Calculated properties

sapphire (aluminum oxide), Y-for-Al substitution, charge +1, spin 1/2, about C1 symmetry, nucleus: O with 4 Al at 1.87 to 2.01 Å, 2.49 Å from the atom with the most spin / DD-PBE0 on HSE06 geometries (remark: the sign means little, as η is near 1) / ¹⁷O quadrupolar coupling constant C_Q 1.33 MHz
α-quartz SiO2 (space group P3221), C on Si's site, charge +1, spin 1/2, about C1 symmetry / r²SCAN on HSE06 geometries / spin population summed over all C atoms 0.00 electrons / spin population summed over all O atoms 1.01 electrons / spin population summed over all Si atoms -0.01 electrons
diamond-cubic Ge (space group Fd-3m), As on Ge's site, in the growth that favours it most, with chemical potentials relative to the elements of -0.12 eV for As and 0 eV for Ge / r²SCAN with HSE06 band edges + a hydrogenic model with r²SCAN's band mass (remark: an unsure finite-size correction; not converged with the cell's size; not checked against measurements) / energy of formation for net charge 0 with the electron chemical potential at the VBM 0.94 eV
Ir(111) with adsorbed CH3C(CH)CH3 / rev-vdW-DF2 (remark: this method missed its lab check; some starts fell apart, so it may be short-lived) / formation energy referenced to gas-phase CH4 and H2 2.26 eV
Nb3P (space group P4_2/n, tetragonal) / RPBE//rev-vdW-DF2 (remark: not checked against measurements) / formation energy per atom (from solid Nb and black phosphorus) -0.66 eV/atom
third intermediate in the aqueous cleavage of the Sn-O bond of Sn(CH3)(OH)2-OSn(OH)2CH3 (a cluster model of a tin-oxo resist) by two HF, 3 further explicit waters, etchant at 1 mol/L, its parts already together, a path on which the metal first binds the new group; at this point: with the bond whole and a new group other than water on the metal / B3LYP-D4/C-PCM / d(Sn–O) for the bond to the leaving group 1.990 angstrom
interstitial C at the Σ3 (112)[1-10] symmetric tilt grain boundary in L12 Al3Sc, solute coverage of one atom per 1.64 nm² / RPBE (remark: not checked against measurements) / segregation energy of the most favorable segregation site, with respect to an interstitial site in bulk Al3Sc (negative for binding) -0.68 eV
amorphous InGaZnO4 of low density (4.75 g/cm³), O atom (neighbours Zn at 1.87 Å (which has 3 O), In at 2.09 Å (5 O), In at 2.10 Å (5 O)), defect-free, quenched sample 4, 1 eV broadening, energy scale calibrated to ZnO's measured peak / r²SCAN with a full core hole (remark: not checked against measurements; a learned potential made the glass) / O K-edge XAS peak cross-section (1st of 4 peaks) 0.90 Mb / O K-edge XAS peak cross-section (peak 2 of 4) 0.74 Mb / absolute height of the 3rd of 4 oxygen K-edge absorption peaks 0.63 Mb / σ_peak (O K-edge, peak 4 of 4) 0.60 Mb
gas-phase dissociative ionization e⁻ + SiMe2(iBu) → SiMe2 + iBu⁺ (rearranged) + 2 e⁻ / PBE0-D3(BJ)//ωB97X-D3(BJ) (remark: not checked against measurements) / thermodynamic energy threshold E_thr at 0 K 9.13 eV
gaseous Zn(NHtBu)2, name: bis(tert-butylamido)zinc / r²SCAN-D4//ωB97X-D3(BJ) (remark: not checked against measurements) / IP_vert 7.26 eV / adiabatic IP 7.01 eV
Si(110) surface with each topmost Si atom bonded to one H atom, etch step (*Si)(*SiH)SiF2 → the surface without it + SiF2(g) (SiF2 leaving; once the site has reacted with 1 HF), periodic slab with a lateral area of 1.25 nm² / rev-vdW-DF2//r²SCAN+rVV10 (remark: r2SCAN+rVV10 missed its lab check on barriers) / reaction barrier height 1.91 eV / ΔE‡_rev (adsorbed products → TS) 0.65 eV
gas-phase dissociation Nb(OEt)2⁻ → Nb(OEt)⁻ + OEt / ωB97M-V//ωB97X-D3(BJ) (remark: not checked against measurements; a structure keeps a stray imaginary mode) / ΔE of dissociation at 0 K 4.96 eV
exchange reaction RhCl(PF3)2(g) + Al(CH3)3(g) → Rh(CH3)(PF3)2(g) + Al(CH3)2Cl(g) / ωB97M-V//ωB97X-D3(BJ) (remark: not checked against measurements) / enthalpy of the singlet transition state for step 1 of 2 relative to the separated reactants at 298 K -136.9 kJ mol⁻¹
gas-phase ion-pair formation e⁻ + MoCpCl → MoCp⁺ + Cl⁻ + e⁻ / CCSD(T)//ωB97X-D3(BJ) (remark: not checked against measurements) / thermodynamic energy threshold E_thr at 0 K 7.64 eV
polar orthorhombic Pca2₁ HfO2 with Al on an Hf site paired with a vacant O site at the 180° domain wall on (010), tetragonal distortion in antiphase across a Pbca-like boundary, polar layers not offset, net charge +1, pair at nonpolar parent coordinates (0, 0, 0) and (-0.25, -0.25, 0.25), O site of coordination number 3, 53 Å² of boundary per pair / PBEsol on r²SCAN+rVV10 geometries (remark: not checked against measurements; the wall slides freely from some places; uncorrected for its images' field, which can attract the wall) / E_b to the domain wall (positive if attractive) -0.006 eV
amorphous In-Ga-Zn oxide (In:Ga:Zn = 1:3:2), O atom (bonded to 1 In, 2 Ga and 1 Zn; 3.43 Å from the defect) at interstitial H (charge +1; as a hydroxyl; nearest metals Ga at 2.4 Å, Ga at 2.5 Å, Ga at 2.5 Å, Ga at 2.7 Å and In at 3.2 Å) / HSE06 on r²SCAN geometries (remark: such values missed their lab check; a learned potential made the glass; the sign means little, as η is near 1) / ¹⁷O NMR quadrupolar coupling parameter C_Q -3.46 MHz
the Lu adatom on Lu/Si-terminated CrB-type LuSi(001), ideal cut / PBEsol + transition-state theory with r²SCAN vibrations (remark: the same calculation in r2SCAN missed its lab check on pure metals' adatoms; this ideal face wouldn't be stable in equilibrium) / log10 of the single-defect diffusivity in the [100] direction in cm² s⁻¹ at 300 °C -14.0 / log10 surface mass diffusivity δD [cm³/s], stoichiometric crystal, [100] direction, 100 °C -48.7 / log10 surface mass diffusivity δD [cm³/s], stoichiometric crystal, [100] direction, 300 °C -35.0 / log10 surface mass diffusivity δD [cm³/s], stoichiometric crystal, [100] direction, 400 °C -31.2
loss of one Cl atom from adsorbed MoCl5 to the surface, forming MoCl4* and Cl*, on Si-terminated MoSi2(112) in the tetragonal phase / optB88-vdW//rev-vdW-DF2 (remark: this method puts whole depositions too far uphill) / reaction energy for separately adsorbed reactants and products -0.58 eV
GaF3(01-12) at its fivefold site, ligand transfer F* + AlCl(CH3)2 → CH3* + AlFCl(CH3), which hands CH3 to a top Ga atom (originally bonded to 5 F), lateral cell area of 2.01 nm² / r²SCAN+rVV10 (remark: this method missed its lab check on barriers) / intrinsic barrier from the adsorbed state 0.31 eV / ΔE_TS (relative to the separated reactants) -2.03 eV / barrier for the reverse step, starting from the adsorbed products 0.79 eV / largest cumulative energy rise from any state to a later one on the reaction and desorption pathway 2.43 eV
W(100) without adsorbates, one impact of a neutral 15 eV He atom, projectile launched perpendicular to the surface, aimed to miss one top-layer tungsten atom by 1.81 Å and another by 1.89 Å, 0 K target, depths taken from the highest host atom, negative above it / r²SCAN molecular dynamics (remark: one trajectory, not a mean) / increase in potential energy at t = 0.5 fs 0.06 eV / increase in potential energy at t = 2.9 fs 0.19 eV / increase in potential energy at t = 5.4 fs 0.51 eV / increase in potential energy at t = 7.8 fs 1.20 eV / increase in potential energy at t = 10.4 fs 2.75 eV / increase in potential energy at t = 13.2 fs 4.86 eV
isolated Sb atom on free-standing monolayer 1H-MoS2 with one ring bounded by three vacant S columns, at the relaxed adatom position / r²SCAN+rVV10 (remark: this method missed its lab check) / out-of-plane distance from the center plane of the sheet 2.11 angstrom
monoclinic hafnia, Cu-for-Hf substitution, charge -1, spin 1, about C1 symmetry, nucleus: Hf with 7 O at 2.03 to 2.26 Å, 3.79 Å from the atom with the most spin / HSE06 (remark: hardly checked against measurements for such a metal; the ground state is unsure; the isotropic part lacks core polarization) / A_iso(¹⁷⁷Hf) 13.6 MHz / ¹⁷⁷Hf anisotropic hyperfine parameter b (A∥ = a + 2b) 1.36 MHz
a-TiO2 with a surface OH coverage of 4.1 per nm², reaction O-H* + HfCp2Me2 → O-Hf(C5H5)2Me* + CH4 (HfCp2Me2 = bis(cyclopentadienyl)dimethylhafnium), 1.46 nm² surface unit cell, gas-phase pressure of 10 Pa / transition-state theory on HSE06-D3(BJ)//r²SCAN+rVV10 (remark: r2SCAN+rVV10 missed its lab check on sticking probabilities; one patch of a glass that a learned potential made) / log₁₀ of the net reaction rate per surface site (s⁻¹) at 150 °C, side reactions ignored 4.1 / log₁₀ of the net reaction rate per surface site (s⁻¹) at 250 °C, side reactions ignored 4.1 / log₁₀ of the net reaction rate per surface site (s⁻¹) at 350 °C, side reactions ignored 4.0 / log₁₀ of the net reaction rate per surface site (s⁻¹) at 450 °C, side reactions ignored 3.8
bare Cu(111), ordered monolayer of the carboxylic acid C12H24O2 (R-COOH → RCOO* + ½ H2, R = undecyl), 3.64 molecules per nm², 1 per cell / r²SCAN+rVV10 on rev-vdW-DF2 geometries (remark: not checked against measurements) / grafting energy per molecule from the vapour onto the ungrafted surface (favourable when negative) -1.64 eV / surface work function prior to functionalisation 4.95 eV